Computed values

| compound | symmetry | functional | result |
|---|---|---|---|
| orthorhombic VCu2RbS4 | #40 | r²SCAN, averaged at 300 K, over all directions | direction-averaged hole mass 1.88 m₀ |
| tetragonal Ag4MgSc3 | #123 | r2SCAN | density 6.28 g/cm3; signed distance to the hull of all other phases (positive above) 12 meV/atom; crystal binding energy relative to isolated atoms 3.41 eV/atom; total DOS at the Fermi energy 0.66 per eV per atom |